We ran a collision-limit estimate on ωB97M(2)//PBE0-D3(BJ) on the gas-phase reaction ZnMe(CF3) → Zn(CF3) + Me (remark: not checked against measurements) and found that its upper-bound log10 k(p→∞) at 200 °C, with k in s⁻¹ is -17.2, its upper-bound log10 k(p→∞) at 300 °C, with k in s⁻¹ is -11.1 and its upper-bound log10 k(p→∞) at 400 °C, with k in s⁻¹ is -6.7.

When an O vacancy with added N near the interface of amorphous SiO2 on amorphous InGaZnO4 (0.7 Å into the amorphous InGaZnO4 from interface 2) is calculated with HSE06 hybrid DFT (remark: one site in one model; shallow levels aren't counted; includes a wider rearrangement of the stack; its depth differs with its charge), the q(EF = E_VBM), a-InGaZnO4 is 3 e and the q at EF = E_CBM of amorphous InGaZnO4 is -1 e.

When Se_Ge at the (111) intrinsic stacking fault in Ge in Fd-3m (defect charge of 0) is calculated with r2SCAN (VASP) (remark: not checked against measurements; the reference site may not be converged), the segregation energy at the site closest to the fault plane (negative = bound) is -0.306 eV and the Δγ per 1% of sites (dilute random solution estimate) is -11.3 mJ/m².

When Al(acac)I2 adsorbed on Al/Ni-terminated NiAl(110) (acac: acetylacetonate) is calculated with optB88-vdW//rev-vdW-DF2 (remark: the same calculation in rev-vdW-DF2 missed its lab check), the E_ads (negative if bound) is -1.09 eV and the formation energy (reference states: Al(s), CH4(g), H2O(g), HI(g), H2(g)) is -0.08 eV.

When C2 on Mo(110) with 10.7 preadsorbed O atoms per nm² (lateral cell area: 1.12 nm²) is calculated with rev-vdW-DF2 (remark: this method missed its lab check on clean surfaces; the layer rearranges into a higher form than its reference, and a lower one may exist; the layer has a lower arrangement that the search missed), the reaction energy of formation from gaseous CH4 and gaseous H2 is 3.55 eV and the change in E_ads with respect to the pristine surface (positive = less strongly bound) is 1.95 eV.

We ran r2SCAN+rVV10//rev-vdW-DF2 on *Ru(C2H5) + *O → *Ru(C2H4) + *OH on Ru(0001) (remark: the same calculation in rev-vdW-DF2 missed its lab check) and found that its reaction barrier referenced to the separately adsorbed reactants is 1.15 eV.

We ran rev-vdW-DF2 on the reaction CH2C* → CH2* + C* on Si-terminated TiSi(210) (axes b < c < a) and found that its d(C–C) at the saddle point for the bond being cleaved is 2.16 Å, its transition-state imaginary-mode wavenumber with immobile slab atoms, sign dropped is 349 cm-1, its transition-state net Bader charge of the adsorbate is -2.22 e and its ΔE_ZPE‡ for the forward reaction is -0.08 eV.

When Cu in an interstitial position in zinc-blende BP in F-43m (defect charge of +1) is calculated with HSE06 hybrid DFT, the Cu self-force constant (same in all directions) is 9.8 eV/Å².

When the dissociation of adsorbed COH to adsorbed OH and C on the Rh(111) surface with atomic oxygen preadsorbed at a coverage of 6.0 nm⁻² (lateral cell area: 1.01 nm²) is calculated with RPBE//rev-vdW-DF2, the activation energy (Ea) relative to the adsorbed reactant state is 2.11 eV, the activation energy of the reverse reaction from the separately adsorbed products is 0.81 eV and the change in transition-state energy from the clean surface, with both energies relative to the gas is 0.54 eV.

We ran r2SCAN-D4/SMD//B3LYP-D4 with 12 explicit outer waters on the aqueous half-reaction [MoO(OH)(H2O)4]²⁺ + e⁻ ⇌ [Mo(OH)3(H2O)3]⁺ (remark: the method's mean absolute error on like measurements is 0.30 V) and found that its standard redox potential (vs. SHE) is -0.25 V.

We ran transition-state theory on optB88-vdW//r2SCAN+rVV10 on bis(ethylcyclopentadienyl)ruthenium adsorbed on amorphous Si2N2O slab bearing NH2 (1.7 nm⁻²), OH (3.4 nm⁻²) and NH (3.4 nm⁻²) (10 Pa gas pressure, 1.18 nm² cell) (remark: not checked against measurements; one patch of a glass that a learned potential made; the slab has a lower form) and found that its log10(equilibrium coverage) of the molecularly adsorbed species at 250 °C, as a fraction of sites and with reactions neglected is -3.5.

When an O atom (bonded to 2 In and 2 Zn; 3.53 Å from the defect) at interstitial H (charge -1; as a hydroxyl; nearest metals In at 2.5 Å, In at 2.5 Å, In at 2.8 Å, Zn at 2.8 Å and In at 3.0 Å) in a-InGaZnO4 obtained at a quenching rate of 270 K ps⁻¹ is calculated with LAK on r2SCAN geometries (remark: such values missed their lab check; a learned potential made the glass; metals trap two of the electrons, and in HSE06 such forms are almost never as stable as charge +1), the ¹⁷O quadrupolar coupling constant C_Q is 1.48 MHz.

We ran r2SCAN+rVV10//rev-vdW-DF2 on CH2C adsorbed on the (110) facet of Mo5Si3 with Si as the terminating layer (remark: the same calculation in rev-vdW-DF2 missed its lab check) and found that its reaction energy of formation from gaseous CH4 and gaseous H2 is 2.13 eV.

When randomly placed Si atoms on Co sites in Co in P63/mmc (3.1 per 100 lattice sites, begun with parallel moments, atoms at rest, averaged over directions) is calculated with LDA + Kubo-Greenwood on PBEsol geometries (remark: not checked against measurements; the extrapolation to zero broadening is over 20% unsure; functionals differ widely on it), the residual resistivity ρ_↑ of the spin channel parallel to the initial magnetic moments is 14 uOhm cm and the residual electrical resistivity of the down-spin subband alone (initial moments taken as spin up) is 65 uOhm cm.

We ran ωB97M-V//PBE0-D3(BJ) on the gas-phase reaction CoCp(C2Me2)(CO) → CoCp(C2Me2) + CO (C2Me2: 2-butyne) (remark: this method missed its lab check; unsure, as CCSD(T) disagrees; a ground state's spin is unsure) and found that its bond strength as the dissociation enthalpy at T = 298 K is 58.4 kJ/mol, its ΔrG (298 K, 1 bar) is 5 kJ/mol, its ΔrG (500 K, 1 bar) is -30 kJ/mol and its ΔrG (700 K, 1 bar) is -65 kJ/mol.

We ran DD-RSH-CAM on Rh at the Al position in corundum (Al2O3) (remark: less sure for a partly filled d or f shell; the carriers may be the host's own; a charge may not be stable; the host's gap may be too wide) and found that its (2+/+) defect level above the top of the valence band is 1.10 eV and its (2+/+) defect level below the bottom of the conduction band is 8.88 eV.